Crystal	Space group	System	Method	Remark	Result
tetragonal copper dialuminide (CuAl2)	I4/mcm, #140	cleavage on the (001) plane, C16, cleavage between layers spaced 1.20 Å, outer layer Cu on one face and Al on the other	r2SCAN meta-GGA	not checked against measurements	work of cleavage into two relaxed (1×1) surfaces 2.85 J/m²; unrelaxed cleavage energy (total for both faces) 3.19 J/m²; σ_max of the rigid traction–separation curve 19.0 GPa; opening δ at σ_max 0.52 Å; unrelaxed cleavage energy per broken bond 0.32 eV
HfSi2	Cmcm	cleavage on the (100) plane, C49 structure, axes c < a < b, a cut that shares one atomic plane's atoms between the two sides, with 1 Hf and 1 Si per cell outermost on one side and 1 Hf and 3 Si per cell on the other	RPBE on rescaled r2SCAN geometries	not checked against measurements; may be of another magnetic state	work of cleavage into two relaxed (1×1) surfaces 3.28 J/m²